First-principles data

With rev-vdW-DF2, we obtain for the reaction CH* → C* + H* on Rh(100) a C-H distance in the transition state (breaking bond) of 1.39 Å, a magnitude of the transition state's imaginary frequency (rigid slab) of 575 cm-1, a net Bader charge on the adsorbate in the transition state of -0.50 e and a zero-point correction to the forward barrier of -0.14 eV.